Formula; Space group; System; Method; Remark; Result
cubic copper diselenide; -; -; DFT (PBE); -; density of states within about 0.4 eV of the Fermi energy 0.572 states/eV per atom
TaMoS3Te; No. 156; neutral Ta self-interstitial, 24-atom cell; DFT (LDA); doubtful; density of states within about 0.4 eV of the Fermi energy 0.275 states/eV per atom
ScAuSi; No. 187; substitutional Ti on the Sc site (site 1 of 2), 25% Ti; DFT (PBEsol); -; density of states within about 0.4 eV of the Fermi energy 0.349 states/eV per atom
YNbSe6; -; two-dimensional crystal; DFT (PBEsol); -; density of states within about 0.4 eV of the Fermi energy 0.290 states/eV per atom
SnGe7Si2; Cm; -; SCAN; -; density of states within about 0.4 eV of the Fermi energy 0.046 states/eV per atom
Pt4GeSi3; No. 6; neutral Pt-site vacancy (site 1 of 4), 32-atom cell; DFT (PBE); -; density of states within about 0.4 eV of the Fermi energy 0.270 states/eV per atom
Hf2CN; No. 123; -; WC; -; "density of states within about 0.4 eV of the Fermi energy 0.213 states/eV per atom; enthalpy of mixing ΔH_mix from the Fm-3m end members HfN and HfC -64.10 meV per atom"
WTiSi2; No. 25; neutral W-site vacancy, 32-atom cell; DFT (r2SCAN); -; density of states within about 0.4 eV of the Fermi energy 0.468 states/eV per atom
SnGe5; No. 156; neutral Sn-site vacancy, 24-atom cell; DFT (r2SCAN); -; density of states within about 0.4 eV of the Fermi energy 0.218 states/eV per atom
Mo3CoB3; No. 63; -; DFT (r2SCAN); -; density of states within about 0.4 eV of the Fermi energy 0.450 states/eV per atom
Nb2CuAl; No. 47; under +1% of biaxial strain in the (001) plane ({100} on the underlying tetragonal axes); optB88-vdW; -; density of states within about 0.4 eV of the Fermi energy 0.664 states/eV per atom
BaSrNiAsO6; No. 216; -; DFT (LDA); doubtful; density of states within about 0.4 eV of the Fermi energy 0.489 states/eV per atom
HfTaC2; R-3m; neutral Ta-on-Hf antisite, 28-atom cell; DFT (LDA); -; density of states within about 0.4 eV of the Fermi energy 0.271 states/eV per atom
anti-ThCr2Si2-type La2BiO2; -; neutral La-site vacancy, 25-atom cell; PBE+D3(BJ); doubtful; density of states within about 0.4 eV of the Fermi energy 0.288 states/eV per atom
C15 ZrZn2; -; substitutional Ta on the Zr site, 1 in 8; DFT (PBE); doubtful; density of states within about 0.4 eV of the Fermi energy 0.907 states/eV per atom
ZrCuSiAs; No. 129; substitutional Ta on the Zr site, 1 in 8; DFT (PBEsol); -; density of states within about 0.4 eV of the Fermi energy 0.235 states/eV per atom
TaMo5; Cmmm; -; DFT (PBEsol); -; density of states within about 0.4 eV of the Fermi energy 0.541 states/eV per atom
C15 NbCr2; No. 227; substitutional Mo on the Nb site, 1 in 8; DFT (LDA); doubtful; density of states within about 0.4 eV of the Fermi energy 1.103 states/eV per atom
PdCoO2 delafossite; -; neutral Co-site vacancy, 28-atom cell; DFT (PBEsol); -; density of states within about 0.4 eV of the Fermi energy 0.545 states/eV per atom
Ti3Nb3Al2C4; No. 156; -; TPSS; -; density of states within about 0.4 eV of the Fermi energy 0.317 states/eV per atom
χ-phase Re24Ti5; -; neutral Re-on-Ti antisite defect (next to 12 Re and 4 Ti), 29-atom cell; DFT (PBEsol); -; density of states within about 0.4 eV of the Fermi energy 0.872 states/eV per atom
TaNbCN; P3m1; -; DFT (PBEsol); -; density of states within about 0.4 eV of the Fermi energy 0.493 states/eV per atom
Ni2SeS; No. 156; substitutional B on the S site, 1 in 9; DFT (r2SCAN); -; density of states within about 0.4 eV of the Fermi energy 0.598 states/eV per atom
Hf5NbC6; No. 164; substitutional Sn on the Nb site, 1 in 4; r2SCAN+D3(BJ); -; density of states within about 0.4 eV of the Fermi energy 0.164 states/eV per atom
Zr3CN; R3c; S substituting for C, 25% S; DFT (PBEsol); -; density of states within about 0.4 eV of the Fermi energy 0.536 states/eV per atom
Ta5NbN6; P-62m; -; RPBE; -; density of states within about 0.4 eV of the Fermi energy 0.120 states/eV per atom
Si2CGe; R3m; under +0.5% of biaxial strain in the (0001) plane (on the ordered crystal's own axes); DFT (PBE); -; density of states within about 0.4 eV of the Fermi energy 0.204 states/eV per atom
RuSi2; No. 225; -; optB88-vdW; doubtful; density of states within about 0.4 eV of the Fermi energy 0.669 states/eV per atom
Pd2SiGe; No. 26; -; DFT (PBE); -; density of states within about 0.4 eV of the Fermi energy 0.267 states/eV per atom
HgBa2CuO4; P4/mmm; Cs substituting for Ba, 1 in 8; DFT (PBEsol); -; density of states within about 0.4 eV of the Fermi energy 0.158 states/eV per atom
pyrite-type nickel disulfide; -; substitutional Co on the Ni site, 1 in 8; DFT (PBEsol); -; density of states within about 0.4 eV of the Fermi energy 0.712 states/eV per atom
hafnium silicon telluride (HfSiTe); No. 129; substitutional Zr on the Hf site, 25% Zr; optB88-vdW; -; density of states within about 0.4 eV of the Fermi energy 0.227 states/eV per atom